DFT-r2SCAN predicts that cubic sodium antimonate (No. 204) has a density of 5.59 g/cm³, an energy above the lowest-energy combination of other phases of 64 meV atom⁻¹ and a cohesive energy of the solid of 4.15 eV atom⁻¹. In the lab, NaSbO3 (brizziite, R-3) shows a density of 4.82 g/cm³ (specific gravity).